{"compound": "unsupported (100) nanosheet comprising 6 cationic layers of antipolar Pbca-ZrO2", "system": "planes indexed using lattice constants 10.1, 5.3, 5.1 Å, after adsorption of 2 H2O on each face of the 27 Å² cell", "method": "one-shot HSE06 on r2SCAN+rVV10 orbitals and geometries", "remark": "the same calculation in r2SCAN+rVV10 missed its lab check", "surface energy (mean of both faces, relative to the crystal and free H2O at 0 K) [J/m²]": 0.0, "energy change from the bare film (per H2O taken up, negative if favorable) [eV]": -1.494}
{"compound": "unsupported (001) nanosheet comprising 6 cationic layers of antipolar Pbca-HfO2", "system": "pristine surface, indexed using lattice parameters 10.0, 5.2 and 5.0 Å", "method": "one-shot HSE06 on r2SCAN+rVV10 orbitals and geometries", "remark": "not checked against measurements", "surface energy (mean of both faces) [J/m²]": 1.8, "energy relative to the bulk monoclinic (P21/c) phase [meV per cation]": 531.5, "energy of the crystal that it was cut from relative to the bulk monoclinic (P21/c) phase [meV per cation]": 56.9}
{"compound": "a free-standing (111) film of 5 cation layers cut from non-polar orthorhombic (Pbcn) Hf0.5Zr0.5O2", "system": "indexed on a 4.9 × 5.7 × 5.2 Å cell, Hf and Zr in alternate planes, with 4 H2O taken up on each face per 48 Å² cell", "method": "LDA on r2SCAN+rVV10 geometries", "remark": "the same calculation in r2SCAN+rVV10 missed its lab check", "surface energy (mean of both faces, relative to the crystal and free H2O at 0 K) [J/m²]": -0.7, "energy change from the bare film (per H2O taken up, negative if favorable) [eV]": -1.656}